HSE06 gives Pd3WSSe4 [P3m1, #156] a density of electronic states g(E) within roughly 0.2 eV on either side of the Fermi level of 0.312 states/eV per atom.
HSE06 gives Ag2ReF6 [P-3m1, #164] a theoretical bandgap of 2.6 eV.
PBEsol gives BaVO3 [Cmmm, #65] a density of electronic states g(E) within roughly 0.4 eV on either side of the Fermi level of 0.371 states/eV per atom, a modulus of rigidity (Hill average) of 121.1 GPa, a polycrystalline Young's modulus (Hill) of 300.4 GPa, a VRH Poisson's ratio of 0.240, an isotropic aggregate VP of 7.304 km/s and a vt (polycrystal) of 4.272 km/s.
MN12-SX gives C8H4N2Se2 [P21/c, #14] (under 1 GPa) a theoretical bandgap of 3.6 eV.
LDA predicts that Ga3Se2S [P3m1] (at 3 GPa) has an average volume per atom of 21 Å³ per atom.
r2SCAN+rVV10 predicts that Hf2ZrSnTe6S2 [P2/m, #10] (using the Hf2TiSnTe6S2 cell parameters) has an average nearest-neighbor distance of 2.710 Å and a mean bond length between the Zr site and its 6 nearest neighbours of 2.684 Å.
HSE06 predicts that BaHgAsF [P4/nmm, #129] (under 3 GPa) has a theoretical bandgap of 0.3 eV.
r2SCAN gives Cd3Zn3S2Se4 [Pm, #6] (+1.6% equibiaxial strain in (001), other strain components zero) an average nearest-neighbor distance of 2.481 Å, a shortest Cd–X distance (X in the first shell) of 2.565 Å and a maximum first-shell bond length around cadmium of 2.683 Å.
r2SCAN gives ZnGaAlS4 [I-4] an average volume per atom of 21 Å³ per atom.
r2SCAN gives SrBaHfVO6 [F-43m] (no spin) a density of electronic states g(E) within roughly 0.4 eV on either side of the Fermi level of 0.396 states/eV per atom.
r2SCAN predicts that InCdTiCl6 [P312, #149] has a C44 of 7.99 GPa, a highest spin magnetic moment among all atomic sites of 0.895 μ_B, a VRH Poisson's ratio of 0.331, an isotropic aggregate VP of 3.015 km/s, a vt (polycrystal) of 1.515 km/s and a Debye temperature from elastic constants of 165.1 K.
PBEsol predicts that Mo2Ir3Au3 [Pmmn, #59] has an average volume per atom of 15 Å³ per atom.
MS-B86bl gives K2MgPbI6 [Fm-3m] (remark: doubtful: it includes the strain energy of another functional's geometry) a formation enthalpy of -1.1 eV per atom.
GAM gives ZrFePt4 [F-43m, #216] a total magnetic moment per atom of 0.5 μ_B/atom.
PBEsol gives delafossite silver aluminate [R-3m, #166] (uniaxially strained by +1.5% along [11-20], zero transverse strain) a median energy of optical excitations of 4.824 eV, an E_strain of 2.039 meV/atom and an applied uniaxial stress (σ > 0 for tension) of 4.301 GPa.
PBEsol gives In2Ga5P7 [R3m, #160] a formation enthalpy of -0.3 eV per atom.